Computed values

wurtzite GaN in P63mc, Ru on Ga's site, charge +1 by HSE06 hybrid DFT (remark: from a small supercell, whose images affect the defect strongly) -> distance from Ru to N (the 3 nearest N) 1.94 Å, stretching force constant between Ru and N (the 3 nearest N) 11.5 eV/Å², distance from Ru to N (the 4th nearest N) 1.99 Å, stretching force constant between Ru and N (the 4th nearest N) 10.2 eV/Å²